DFT results

monoclinic TaMnMg4N6 (Cm)
functional: r²SCAN
maximum on-site magnetic moment: 1.57 μ_B
magnetic polarization J: 0.16 T
magnetic energy difference ΔE = E_other − EFM (lowest-energy other order): 2 meV per magnetic atom

orthorhombic Pd13Fe3 (Amm2)
functional: r²SCAN
maximum on-site magnetic moment: 3.56 μ_B
magnetic polarization J: 0.72 T
abs((N_↑ − N_↓)/(N_↑ + N_↓)) at EF: 61 %
magnetic energy difference ΔE = E_other − EFM (lowest-energy other order): 58 meV per magnetic atom

orthorhombic Al6Co5Mn (Cmmm)
functional: r²SCAN
maximum on-site magnetic moment: 3.14 μ_B
magnetic polarization J: 0.14 T
abs((N_↑ − N_↓)/(N_↑ + N_↓)) at EF: 50 %
magnetic energy difference ΔE = E_other − EFM (lowest-energy other order): 10 meV per magnetic atom

Co9ZnGe2 (P63/mmc)
functional: r²SCAN
maximum on-site magnetic moment: 1.84 μ_B
magnetic polarization J: 1.24 T
abs((N_↑ − N_↓)/(N_↑ + N_↓)) at EF: 31 %
magnetic energy difference ΔE = E_other − EFM (lowest-energy other order): 34 meV per magnetic atom